Calculated properties

HSE12s run on Magnéli phase O9Ti5, C atom occupying an O lattice site (site 8 of 9), site fraction 1/18 finished: net magnetic moment of the simulation cell (spin only) = 2 μB, largest local magnetic moment (spin contribution) = 0.648 μB